We ran DFT-HSE06 on the ZrPtZn2 (110) surface (F-43m) (t_film = 4.5 Å) and found that its work function φ is 4.0 eV.
We ran r²SCAN+D3(BJ) on a neutral vacancy on the calcium sublattice in Ca2NI (P63/mmc) (32-atom supercell) and found that its M_tot per cell is 2 Bohr magnetons and its largest on-site spin moment is 0.586 Bohr magnetons.
We ran GAM on the Ni3AgSn2Sb (010) surface (Cm) (t_film = 8.2 Å) and found that its work function φ is 4.3 eV.
When the Pt3AgCu8 (001) surface (C2/m) (t_film = 19.2 Å) is calculated with DFT-r2SCAN, the DOS within ~0.2 eV of EF is 0.327 states/eV per atom.
We ran MACE-MPA-0 (machine-learned potential) on Y6Sb5Se (C2/m) and found that its incompressibility is 59 GPa.
We ran mBEEF on the Hf3RhPd2Al3 (10-10) surface (P-62m) (t_film = 12.4 Å) and found that its work function φ is 4.0 eV.
We ran r²SCAN+D3(BJ) on BaBi4O6Br2 (I4/mmm) and found that its unit cell dimension a is 3.965 Å and its c is 32.47 Å.
When Ni12AlAgCu2 (P-1) is calculated with DFT-r2SCAN, the crystal density is 8.989 g/cm3, the ⟨dNN⟩ is 2.447 Å, the unit cell dimension a is 4.320 Å, the b-axis length is 6.635 Å, the c is 6.650 Å and the mean Ag–neighbor distance (12 nearest neighbors) is 2.559 Å.
When a neutral vacancy on the cerium sublattice in Ce4Rh12Si (Im-3m) (34-atom simulation cell, with respect to the elemental phases) is calculated with DFT-HSE06 (remark: doubtful: it includes the strain energy of another functional's geometry), the defect formation energy is 6.8 eV.
When substitutional selenium on the bromine site in ScIBr (P21/m) (1 of 8 replaced) is calculated with r²SCAN+D3(BJ), the DOS within ~0.4 eV of EF is 0.684 states/eV per atom.
When the BaCaZn (101) surface (P4/nmm) (t_film = 11.1 Å) is calculated with DFT-PBEsol (remark: doubtful), the DOS within ~0.2 eV of EF is 1.115 states/eV per atom.
We ran SCAN+rVV10 on a neutral cadmium-on-zinc antisite defect (site 2 of 3) in CdZn3Te4 (P1) (32-atom simulation cell, with respect to the elemental phases) (remark: doubtful: it includes the strain energy of another functional's geometry) and found that its defect formation energy is -0.1 eV.